Simulation summary

According to transition-state theory on rev-vdW-DF2//r2SCAN+rVV10, the reaction O-H* + Hf(NMe2)4 → O-Hf(NMe2)3* + HNMe2 (Hf(NMe2)4 = tetrakis(dimethylamido)hafnium) at a full inhibitor layer of benzoic acid (bound by PhCOOH + OH* → C7H5O2* + H2O; 5.0 per nm²) on amorphous HfO2 with 6.7 OH per nm² (1.19 nm² cell, gas at 10 Pa) (remark: not checked against measurements; from a constrained structure, not a true saddle; one patch of a glass that a learned potential made; with estimated vibrations) has a log10 of the surface reaction rate constant relative to the adsorbed state, k in s⁻¹, T = 250 °C of -80.0.

According to transition-state theory on HSE06-D3(BJ)//r2SCAN+rVV10, the reaction O-H* + TiBr4 → O-TiBr3* + HBr at a full inhibitor layer of (dimethylamino)trimethylsilane (bound by SiMe3(NMe2) + H* → SiC3H9* + C2H7N; 2.8 per nm²) on amorphous SiO2 with 4.1 OH per 100 Å² of surface (1.45 nm² supercell, gas pressure 10 Pa) (remark: not checked against measurements; one patch of a glass that a learned potential made; the slab has a lower form; with estimated vibrations) has a log10 of the surface reaction rate constant relative to the adsorbed state, k in s⁻¹, T = 400 °C of -3.6.

At the transition-state theory on optB88-vdW//r2SCAN+rVV10 level, the reaction HfCp(OMe)3 → Hf(C5H5)(OMe)2* + OMe* (HfCp(OMe)3 = (cyclopentadienyl)trimethoxohafnium) at a full inhibitor layer of butanethiol (bound by BuSH → C4H9S* + ½ H2; 6.1 per nm²) on clean W(110) (1.48 nm² supercell, gas pressure 10 Pa) (remark: not checked against measurements; from a constrained structure, not a true saddle; the inhibitors move aside, over an unknown barrier; with estimated vibrations) shows a log10 of the surface reaction rate constant relative to the adsorbed state, k in s⁻¹, T = 250 °C of -66.8.